DFT results

| formula | symmetry | system | method | remark | substitution energy [eV] |
|---|---|---|---|---|---|
| PtTe | R-3m | tin dopant on a platinum site (Sn_Pt), 1 of 14 replaced | MS-PBEl | doubtful: it includes the strain energy of another functional's geometry | 0.90 |
| LaPtPdIn | P-6m2 | gold dopant on a platinum site (Au_Pt), 1 of 8 replaced | BLYP | doubtful: it includes the strain energy of another functional's geometry | 0.53 |
| Hf3Ti2N5 | I4/mmm | tin dopant on a hafnium site (Sn_Hf) (site 2 of 2), 1 of 15 replaced | PET-OMat-S (machine-learned potential) | - | 6.56 |
| cubic boron phosphide | - | tellurium dopant on a boron site (Te_B), 1 of 27 replaced | HSE06 | doubtful: it includes the strain energy of another functional's geometry | 8.61 |
| La2FePdO6 | R-3 | nickel dopant on a palladium site (Ni_Pd), 1 of 4 replaced | r²SCAN+rVV10 | not the ground state; doubtful: it includes the strain energy of another functional's geometry | -1.94 |
| CuBC4N4 (copper(I) tetracyanoborate) | P-43m | rhenium dopant on a copper site (Re_Cu), 1 of 4 replaced | PBEsol | - | 3.78 |
| YAlGeO5 | Pbam | N substituting for O (next to 2 Ge), 1 in 20 | r²SCAN | - | 5.33 |
| SnGe2Si2 | P-1 | aluminum dopant on a tin site (Al_Sn), 1 of 6 replaced | r²SCAN | doubtful | 0.02 |
| Y2ZrPd9 | P4/mmm | indium dopant on a palladium site (In_Pd) (site 4 of 4), 1 of 18 replaced | r²SCAN+D3(BJ)-ATM+SOC | doubtful: it includes the strain energy of another functional's geometry | 0.43 |
| Ag5Al7 | Pm | Au substituting for Ag (site 4 of 5), 1 in 10 | vdW-DF3-opt2 | doubtful: it includes the strain energy of another functional's geometry | -0.58 |
| VCo3 | Pm-3m | arsenic dopant on a cobalt site (As_Co), 1 of 24 replaced | HSE06 | - | -0.99 |
| TaB2 (tantalum diboride) | P-3m1 | aluminum dopant on a tantalum site (Al_Ta), 1 of 18 replaced | r²SCAN | - | 2.06 |